First-principles data

[r2SCAN] amorphous InGaZnO4 (cooled at 270 K/ps), In atom (neighbours O at 2.06, 2.15, 2.20, 2.37 and 2.37 Å; nearest metal Ga at 3.30 Å; 4.27 Å from the defect) at an O vacancy (charge +1; the missing O was bonded to 1 In and 2 Zn; nearest metals Zn at 1.9 Å, Zn at 2.0 Å, In at 2.7 Å, Ga at 3.6 Å and Zn at 3.6 Å) (remark: not checked against measurements; a learned potential made the glass; this method's Ga and In couplings were 30 to 70% too small in two measured radicals; the isotropic part lacks core polarization; this form is never the stable one in HSE06): A_iso(¹¹⁵In) = 65.9 MHz, weakest principal hyperfine coupling to the indium-115 nucleus = 64.9 MHz, second-strongest principal hyperfine coupling to the indium-115 nucleus = 65.0 MHz, principal ¹¹⁵In hyperfine coupling constant of greatest magnitude = 67.7 MHz